Computed values

r2SCAN+rVV10 run on supported Nb_4 cluster on bare TiN(100), lowest-energy structure lying parallel to the surface finished: minimum Nb–Nb distance within the cluster = 2.52 Å, distance to the nearest surface N atom = 2.04 Å, Q_Bader of the cluster = 0.69 e, cluster-projected net spin moment, Hirshfeld scheme = 1.6 μB, E_adh, frozen free-cluster reference (positive = bound) = 10.58 eV
r2SCAN+rVV10 run on Nb_3 cluster adsorbed on Cu(111), lowest-energy structure lying parallel to the surface finished: minimum Nb–Nb distance within the cluster = 2.46 Å, distance to the nearest surface Cu atom = 2.61 Å, Q_Bader of the cluster = 1.19 e, cluster-projected net spin moment, Hirshfeld scheme = 0.3 μB, E_adh, frozen free-cluster reference (positive = bound) = 7.97 eV
r2SCAN+rVV10 run on Nb_6 cluster adsorbed on Ru(0001), minimum-energy piled-up or vertical arrangement finished: minimum Nb–Nb distance within the cluster = 2.60 Å, distance to the nearest surface Ru atom = 2.35 Å, Q_Bader of the cluster = 3.06 e, cluster-projected net spin moment, Hirshfeld scheme = 0.0 μB, E_adh, frozen free-cluster reference (positive = bound) = 22.54 eV
r2SCAN+rVV10 run on a 4-atom Nb cluster on W(110), lowest heaped or upright form finished: minimum Nb–Nb distance within the cluster = 2.38 Å, distance to the nearest surface W atom = 2.65 Å, Q_Bader of the cluster = 1.02 e, cluster-projected net spin moment, Hirshfeld scheme = 0.0 μB, E_adh, frozen free-cluster reference (positive = bound) = 14.07 eV